Calculated properties

Zn2GaPN4 [#82], (110)-oriented surface, half a plane of ZnGa termination above N, from the bulk band edges / HSE06 / conduction band minimum below the vacuum level: 2.7 eV
Cu2AuPS4 [I-42m], (001) surface, ending in half a plane of Cu over 2 S, from the bulk band edges / r2SCAN / conduction band minimum below the vacuum level: 3.7 eV
YBiO4 [C2/c], (010) surface, ending in 2 O over Y, from the bulk band edges / HSE06 / conduction band minimum below the vacuum level: 6.4 eV
double perovskite Sr2MgMoO6 [#87], (101)-oriented surface, half a plane of Mg termination above O, from the bulk band edges / HSE06 / conduction band minimum below the vacuum level: 1.7 eV
Mg3Nb2O8 [#12], (110)-oriented surface, half a plane of Mg termination above O, O, Mg and Nb, from the bulk band edges / HSE06 / conduction band minimum below the vacuum level: 1.1 eV
2H-AgFeO2 [P63/mmc], (11-20) surface, ending in half a plane of AgFeO2 over AgFeO2, from the bulk band edges / HSE06 / conduction band minimum below the vacuum level: 3.3 eV
BaP10 [#36], (011)-oriented surface, 2 P termination above 2 P and Ba, from the bulk band edges / HSE06 / conduction band minimum below the vacuum level: 3.2 eV
SrAg2SnSe2S2 [#5], (001)-oriented surface, half a plane of Sr termination above Se, Ag and SnS, from the bulk band edges / r2SCAN+rVV10 / conduction band minimum below the vacuum level: 3.2 eV
Ag2F5 [#2], (1-10)-oriented surface, Ag termination above 2 F, from the bulk band edges / HSE06 / conduction band minimum below the vacuum level: 7.3 eV
Ta3O7F [#65], (100)-oriented surface, 2 O termination above Ta3O3F, from the bulk band edges / r2SCAN / conduction band minimum below the vacuum level: 5.2 eV
TiBO3 [#15], (111)-oriented surface, O termination above TiBO, from the bulk band edges / r2SCAN+U / conduction band minimum below the vacuum level: 3.3 eV
AgAsS [Pnma], (010) surface, ending in half a plane of AgAsS over AgAsS, from the bulk band edges / r2SCAN / conduction band minimum below the vacuum level: 4.6 eV
BaCuF4 [#36], (110)-oriented surface, F termination above Ba, from the bulk band edges / HSE06 / conduction band minimum below the vacuum level: 2.1 eV
γ-Mg2GeO4, (100)-oriented surface, half a plane of Mg2O4 termination above Ge, from the bulk band edges / r2SCAN / conduction band minimum below the vacuum level: 5.0 eV
Te2SO7 [Pmn21], (100) surface, ending in O over Te, from the bulk band edges / r2SCAN+rVV10 / conduction band minimum below the vacuum level: 3.5 eV
La3SbN2 [#59], (011)-oriented surface, Sb termination above 2 La, from the bulk band edges / HSE06 / conduction band minimum below the vacuum level: 2.3 eV
ordered Sn0.5Ge0.5Te [#166], (10-11)-oriented surface, half a plane of Sn termination above Te, from the bulk band edges / r2SCAN+rVV10 / conduction band minimum below the vacuum level: 4.0 eV
Ga2GeSe [I-42d], (101) surface, ending in half a plane of Ga over Se, from the bulk band edges / r2SCAN / conduction band minimum below the vacuum level: 4.2 eV
BaSrTi2O6 [#123], (100)-oriented surface, Ti2O4 termination above BaSrO2, from the bulk band edges / HSE06 / conduction band minimum below the vacuum level: 4.2 eV
LaSb3O9 [Cmcm], (100) surface, ending in 2 O over LaSb3O5, from the bulk band edges / HSE06 / conduction band minimum below the vacuum level: 5.1 eV
MgCdTe2 [Amm2], (001) surface, ending in half a plane of Mg over Te, from the bulk band edges / r2SCAN+rVV10 / conduction band minimum below the vacuum level: 4.3 eV
tetragonal In2S3, (001)-oriented surface, 2 S termination above 2 In, 2 S and In, from the bulk band edges / r2SCAN / conduction band minimum below the vacuum level: 4.9 eV
Cd2GeAs4 [#62], (001)-oriented surface, 2 As termination above 2 Cd, from the bulk band edges / HSE06 / conduction band minimum below the vacuum level: 4.1 eV
Cu2InAlTe4 [#82], (101)-oriented surface, Te termination above In, from the bulk band edges / HSE06 / conduction band minimum below the vacuum level: 3.7 eV
LuVO3 perovskite, (100)-oriented surface, 2 O termination above Lu, from the bulk band edges / r2SCAN+U / conduction band minimum below the vacuum level: 3.2 eV
melilite-type Na2LiBe2F7, (101)-oriented surface, F (out of 3 F) termination above Na, 2 F (out of 3 F) and Be, from the bulk band edges / r2SCAN / conduction band minimum below the vacuum level: 1.1 eV
Ba2La2ZnW2O12 [#148], (01-12)-oriented surface, O termination above La, from the bulk band edges / HSE06 / conduction band minimum below the vacuum level: 1.4 eV
BiCo2BP2O10 [P21/m], (010) surface, ending in half a plane of O over half a plane of O, P, Co, O, O, BiBO2, O, O, Co, P and 2 O, from the bulk band edges / HSE06 / conduction band minimum below the vacuum level: 4.7 eV
Na3SbO3 [#217], (110)-oriented surface, 2 Na termination above 2 O, from the bulk band edges / r2SCAN / conduction band minimum below the vacuum level: 0.6 eV
SrAs2O6 [P-31m], (10-10) surface, ending in 2 O over As, from the bulk band edges / HSE06 / conduction band minimum below the vacuum level: 4.2 eV
BaMoO3 [#20], (001)-oriented surface, Mo termination above BaO3, from the bulk band edges / r2SCAN+U / conduction band minimum below the vacuum level: 3.6 eV
MnSb2F12 [P-1], (001) surface, ending in F over F, F and Sb, from the bulk band edges / HSE06 / conduction band minimum below the vacuum level: 5.5 eV